Formula  Space group  System  Theory  Remark  E_form [eV]
Al6P3As2Sb  Cm  neutral As vacancy (site 1 of 2), 36-atom cell, from the pure elements  PBEsol  -  3.42
monoclinic Cs2NiP2S6  P2_1/c  neutral P monovacancy, 44 atoms per supercell, pure elements as reference  r²SCAN  -  3.05
tetragonal TiCoGe2  P4/nmm  neutral Ti monovacancy, 32 atoms per supercell, pure elements as reference  vdW-DF2  doubtful: it includes the strain energy of another functional's geometry  1.44
triclinic scandium(III) telluride  P-1  neutral Te monovacancy (site 1 of 6), supercell size: 40 atoms, chemical potential limit: Sc-rich  LDA  doubtful: it includes the strain energy of another functional's geometry  1.23
YScO2  R-3m  neutral O interstitial, 28-atom cell, from the pure elements  LDA  doubtful: it includes the strain energy of another functional's geometry  -6.29
SnSi4CGe4  I-4m2  neutral Si-on-C antisite, 50-atom cell, from the pure elements  PBEsol  -  -2.69
tetragonal Ba4Nb3O10  I4/mmm  neutral Ba monovacancy (12-fold site), 34 atoms per supercell, pure elements as reference  r²SCAN  -  2.94
trigonal PtSeTe  P-3m1  neutral Se on the Pt site (next to 3 Se and 3 Te), 36 atoms per supercell, pure elements as reference  rVV10  -  1.42
rhombohedral La8P3NTe4  R-3m  neutral interstitial La, 32 atoms per supercell, pure elements as reference  TM  doubtful: it includes the strain energy of another functional's geometry  2.64
YNiB4  I4/mmm  neutral Ni vacancy, 24-atom cell, from the pure elements  r²SCAN+rVV10  -  2.83
CsRbK2OI2  I4mm  neutral Rb vacancy, 35-atom cell, from the pure elements  PBEsol  -  2.02
tetragonal FePt2Ni  P4/mmm  neutral Fe on the Pt site, 32 atoms per supercell, pure elements as reference  PBEsol  -  0.25
cubic Pd3Sn2S2  I2_13  neutral interstitial Sn, 28 atoms per supercell, pure elements as reference  PET-OMat-S (machine-learned potential)  -  1.62
rhombohedral CdZn6Te7  R3m  neutral Zn monovacancy (site 1 of 6), 42 atoms per supercell, pure elements as reference  r²SCAN  -  2.55
tetragonal Fe2IrCo5  I4/mmm  neutral Fe monovacancy, 32 atoms per supercell, pure elements as reference  r²SCAN  -  2.22
GaAlSe3  -  neutral Ga monovacancy in a sheet, 30 atoms per supercell, pure elements as reference  PET-OMat-S (machine-learned potential)  -  2.00